Calculated properties

According to PBEsol, rhombohedral calcium cadmium zinc telluride CaCd2ZnTe4 (No. 160) has a hole effective mass m_h* harmonically averaged over directions of 0.378 mₑ.

According to r2SCAN+D4+SOC, rhombohedral Al3GaAsSb3 (No. 160) has a hole effective mass m_h* harmonically averaged over directions of 0.136 mₑ.

At the WC level, rhombohedral YBa2SbO6 (No. 148) (remark: doubtful) shows a hole effective mass m_h* harmonically averaged over directions of 1.341 mₑ.

At the MVS level, monoclinic strontium scandium telluride SrScTe3 (No. 12) (remark: doubtful) shows a hole effective mass m_h* harmonically averaged over directions of 0.547 mₑ.

According to MS1, orthorhombic GaBP2 (No. 26) has a hole effective mass m_h* harmonically averaged over directions of 0.330 mₑ.

At the optB88-vdW level, Mg2V2O7 (C2/m) shows a hole effective mass m_h* harmonically averaged over directions of 2.060 mₑ.

At the vdW-DF level, monoclinic magnesium silver scandium telluride MgAgScTe3 (No. 8) (remark: doubtful) shows a hole effective mass m_h* harmonically averaged over directions of 1.160 mₑ.

According to PBEsol, tetragonal silver mercury scandium selenide AgHg2ScSe4 (No. 121) has a hole effective mass m_h* harmonically averaged over directions of 1.433 mₑ, a shear modulus (VRH average) of 9.96 GPa, a Young's modulus (Voigt–Reuss–Hill average) of 28.13 GPa, a C11 of 61.17 GPa and a C12 of 49.36 GPa.

According to BEEF-vdW, tetragonal Bi3O4I (No. 123) has a hole effective mass m_h* harmonically averaged over directions of 1.272 mₑ, a shear modulus (VRH average) of 29.73 GPa, a Young's modulus (Voigt–Reuss–Hill average) of 76.24 GPa, a C11 of 127.1 GPa and a C12 of 65.78 GPa.

At the r2SCAN+rVV10 level, orthorhombic Co3Mn3Zr3Si2Ge (No. 44) (remark: doubtful) shows a hole effective mass m_h* harmonically averaged over directions of 0.513 mₑ.

According to r2SCAN, Rb4HCl3 (Pm-3m) has a hole effective mass m_h* harmonically averaged over directions of 1.964 mₑ, a shear modulus (VRH average) of 8.34 GPa, a Young's modulus (Voigt–Reuss–Hill average) of 21.30 GPa, a maximum phonon frequency at Γ (simulation cell) of 352.6 cm^-1, an enthalpy of mixing ΔH_mix from the Fm-3m end members RbCl and RbH of 16.08 meV atom⁻¹ and a ν_VRH of 0.277.

According to r2SCAN+D4, orthorhombic InMg2PN4 (No. 31) (remark: doubtful) has a hole effective mass m_h* harmonically averaged over directions of 1.665 mₑ.

According to vdW-DF2, monoclinic magnesium metaborate (No. 15) (remark: doubtful) has a hole effective mass m_h* harmonically averaged over directions of 3.783 mₑ.

According to r2SCAN+rVV10, trigonal Sn3TiS5Se3 (No. 156) has a hole effective mass m_h* harmonically averaged over directions of 0.256 mₑ, a shear modulus (VRH average) of 21.89 GPa, a Young's modulus (Voigt–Reuss–Hill average) of 54.40 GPa, a C11 of 129.2 GPa and a C12 of 33.59 GPa.

At the r2SCAN level, Cd2Zn5S7 (R3m) shows a hole effective mass m_h* harmonically averaged over directions of 0.613 mₑ.

At the HSE06 level, Cs2PtCl2Br2 (Pmm2) (remark: doubtful) shows a hole effective mass m_h* harmonically averaged over directions of 4.304 mₑ.

At the HLE17 level, rhombohedral cadmium mercury zinc sulfide Cd2HgZnS4 (No. 160) shows a hole effective mass m_h* harmonically averaged over directions of 0.491 mₑ.

At the SOGGA level, monoclinic Zn3MgCdS2Te3 (No. 8) (remark: doubtful) shows a hole effective mass m_h* harmonically averaged over directions of 0.250 mₑ.

According to PBEsol, Mg2Sb2O7 (C2/m) has a hole effective mass m_h* harmonically averaged over directions of 4.139 mₑ, a shear modulus (VRH average) of 36.91 GPa, a Young's modulus (Voigt–Reuss–Hill average) of 97.36 GPa, a ν_VRH of 0.319 and a polycrystalline longitudinal elastic wave velocity v_l of 5.590 km/s.

At the PBEsol level, rhombohedral Cd7S5Se2 (No. 160) shows a hole effective mass m_h* harmonically averaged over directions of 0.285 mₑ, a shear modulus (VRH average) of 16.92 GPa, a Young's modulus (Voigt–Reuss–Hill average) of 46.29 GPa, a C11 of 86.46 GPa and a C12 of 46.66 GPa.

According to PBEsol, tetragonal CdK2SiO4 (No. 82) (remark: doubtful) has a hole effective mass m_h* harmonically averaged over directions of 4.678 mₑ.

According to r2SCAN, trigonal tin mercury sulfide SnHgS2 (No. 156) (remark: doubtful: the gap is so narrow that the bands may be inverted) has a hole effective mass m_h* harmonically averaged over directions of 0.526 mₑ.

At the LDA level, rhombohedral B4PAs2Sb (No. 160) shows a hole effective mass m_h* harmonically averaged over directions of 0.284 mₑ.

At the PBEsol level, Be2Zn2S3Se (Pm) shows a hole effective mass m_h* harmonically averaged over directions of 0.483 mₑ, a shear modulus (VRH average) of 42.89 GPa, a Young's modulus (Voigt–Reuss–Hill average) of 109.5 GPa, a ν_VRH of 0.276 and a polycrystalline longitudinal elastic wave velocity v_l of 5.969 km/s.

At the HSE06+D3(BJ) level, monoclinic Al2In2Te3S3 (No. 8) shows a hole effective mass m_h* harmonically averaged over directions of 0.424 mₑ and a maximum phonon frequency at Γ (simulation cell) of 472.1 cm^-1.

According to BEEF-vdW, monoclinic Y2Si2Se7 (No. 12) has a hole effective mass m_h* harmonically averaged over directions of 0.542 mₑ.

At the rev-vdW-DF2 level, rhombohedral lithium titanium iodide Li2TiI6 (No. 148) shows a hole effective mass m_h* harmonically averaged over directions of 0.716 mₑ.

According to PBEsol, tetragonal strontium silver sulfide SrAg2S2 (No. 141) has a hole effective mass m_h* harmonically averaged over directions of 0.407 mₑ, a shear modulus (VRH average) of 17.31 GPa, a Young's modulus (Voigt–Reuss–Hill average) of 45.95 GPa, a C11 of 70.83 GPa and a C12 of 14.64 GPa.

According to r2SCAN, monoclinic Na6H4IBr (No. 12) has a hole effective mass m_h* harmonically averaged over directions of 0.714 mₑ.

At the PBEsol level, orthorhombic Ga2MgGeN4 (No. 25) (remark: doubtful) shows a hole effective mass m_h* harmonically averaged over directions of 1.228 mₑ.

At the r2SCAN level, KNaSe6At2 (R3) shows a hole effective mass m_h* harmonically averaged over directions of 0.780 mₑ.

At the optPBE-vdW level, monoclinic rubidium indium aluminum sulfide Rb2InAlS4 (No. 10) shows a hole effective mass m_h* harmonically averaged over directions of 0.809 mₑ.